Formula, Symmetry, System, Theory, Ionization potential [eV]
KZnP (potassium zinc phosphide), P63/mmc, (11-24) face, r²SCAN, 3.64
Ti2Sn3O10 (titanium tin oxide), P21, (100) face, r²SCAN, 8.07
Cs2BeO2 (cesium beryllium oxide), P21/c, (011) face, r²SCAN, 2.50
cesium ruthenate (Cs2RuO4), Pnma, (001) face, r²SCAN, 3.30
CsCuCoF6, C2/c, (10-1) surface, r²SCAN, 6.93
Ba3WN4, Pbca, (021) surface, r²SCAN, 2.57
SrY2F8 (strontium yttrium fluoride), C2/m, (201) face, r²SCAN, 8.88
TlAgTe, Pnma, (100) surface, r²SCAN, 4.31
cubic spinel zinc germanate (100), Fd-3m, -, r²SCAN, 7.61
PbSb2O6-type calcium metaantimonate (0001), -, -, r²SCAN, 5.69
Mg2P2Se6 (0001), R-3, -, r2SCAN+rVV10, 6.27
tin(II) telluride (SnTe), Pnma, (100) face, r2SCAN+rVV10, 4.32
YSb3S6, P21/m, (001) surface, r2SCAN+rVV10, 6.00
Hf2(CN2)N2, P-3m1, (01-11) surface, r²SCAN, 5.74
Ruddlesden-Popper Fe2O6Sr3 (001), -, -, r²SCAN, 3.69
CaFI (001), P4/nmm, -, r²SCAN, 6.77